DFT results

We ran optB88-vdW//r²SCAN+rVV10 on the reaction O-[C3H9Si]* + SiH2(NEt2)2 → O-SiH2(NEt2)* + [C3H9Si]NEt2 (SiH2(NEt2)2 = bis(diethylamino)silane) at a full inhibitor layer of (dimethylamino)trimethylsilane (bound by SiMe3(NMe2) + H* → SiC3H9* + C2H7N; 2.8 per nm²), less one molecule per cell, on amorphous SiO2 surface with an OH density of 4.1 nm⁻² (1.45 nm² periodic slab model) (remark: not checked against measurements; from a constrained structure, not a true saddle; one patch of a glass that a learned potential made; the slab has a lower form) and found that its transition-state level, with the zero of energy at the separated reactants is 1.22 eV and its ΔE‡ (from the adsorbed state) is 2.23 eV. We ran r²SCAN+rVV10 on the reaction [C6H17N2Si]* + Hf(MeCp)2Me(OMe) → Me* + [C6H17N2Si]Hf(MeCp)2(OMe)* (Hf(MeCp)2Me(OMe) = methoxo(methyl)bis(methylcyclopentadienyl)hafnium) at a full inhibitor layer of bis(dimethylamino)dimethylsilane (bound by SiMe2(NMe2)2 → SiC6H17N2* + ½ H2; 1.9 per nm²) on bare Ru(0001) (1.57 nm² cell) (remark: not checked against measurements; an unconfirmed saddle) and found that its transition-state level, with the zero of energy at the separated reactants is 1.16 eV and its ΔE‡ (from the adsorbed state) is 1.98 eV.